[r2SCAN+SOC] ordered Sn0.25Ge0.75 [Imm2, #44]: theoretical bandgap energy = 0.00 eV
[HSE06] TiW3(110) surface [Fm-3m, #225], d_slab = 11.1 Å: theoretical bandgap energy = 0.00 eV
[HSE03] Rh5Sc4Zr(110) surface [P4/mmm, #123], d_slab = 9.0 Å: theoretical bandgap energy = 0.00 eV
[HSE06] Zr4SnPN2 [P-6m2], (11-20) surface, 6.7 Å film: theoretical bandgap energy = 0.00 eV